Simulation summary

amorphous InGaZnO4 (cooled at 270 K/ps), O atom (bonded to 2 Ga and 2 Zn; 3.45 Å from the defect) at interstitial H (charge +1; as a hydroxyl; nearest metals In at 2.5 Å, Zn at 2.5 Å, Zn at 2.7 Å, Zn at 2.7 Å and In at 2.7 Å)
functional: DFT-r2SCAN
remark: such values missed their lab check; a learned potential made the glass
¹⁷O NMR quadrupolar coupling parameter C_Q: 2.66 MHz
quadrupole asymmetry parameter η: 0.56